Crystal  Space group  Theory  Electron effective mass m* [m_0]
CsLiGeF6  P312  PBEsol  0.67
ordered Sr0.75Ca0.25Se2  No. 3  PBEsol  0.12